Calculated properties

compound, case, theory, widest F–Ge–F angle [degrees]
gaseous GeF3Cl⁻, "doublet, anion of: chlorotrifluorogermane", ωB97X-D3(BJ), 101